{"formula": "Ta3WS6Se2", "sg": "Imm2", "xc": "HISS", "near-Fermi-level density of states (DOS, window half-width ≈ 0.4 eV) [states/eV per atom]": 0.379}
{"formula": "MoReS4", "sg": "Pm", "case": "ultrathin sheet, 2-layer-thick film", "xc": "r2SCAN+D3(BJ)-ATM", "directionally averaged hole effective mass (harmonic mean) [m₀]": 0.861}
{"formula": "MgIn2(010) surface", "sg": "Cm", "case": "10.0 Å thick film", "xc": "HSE06", "calculated E_gap [eV]": 0.00}
{"formula": "ordered Zr0.75Ti0.25N", "sg": "I4/mmm", "case": "O(N) center (next to 1 Ti and 5 Zr), 1 out of 16", "xc": "HSE06", "ΔE_sub [eV]": -1.44}